Calculated properties

## layered hexagonal Al₀.₇₅Sc₀.₂₅N, held flat, with Zr substituted on 6.25% of cation sites and 2.08% of cation sites left vacant for charge compensation, film constrained in plane to the (0001) net of the wurtzite phase, equibiaxial strain -1%, alloy modeled by one Al₃₂Sc₁₂Zr₃N₄₈ SQS
r²SCAN+rVV10 results
effective coordination number of Al: 3.4
mean bond length around Al: 1.838 Å
effective coordination number of Sc: 4.2
mean bond length around Sc: 2.037 Å
effective coordination number of Zr: 4.4
mean bond length around Zr: 2.041 Å